| Compound | Symmetry | Method | Remark | Pb4SnSe2Te3–Cd4SnSe2Te3 mixing energy (Imm2 endmembers as reference) [meV per atom] |
|---|---|---|---|---|
| Cd5Pb3Sn2Se4Te6 | C2 | PET-OMAD-S (machine-learned potential) | doubtful: the cell and its end members may not have kept one structure | 17.07 |
| Cd3PbSnSe2Te3 | C2 | DFT-r2SCAN | doubtful: the cell and its end members may not have kept one structure | 10.97 |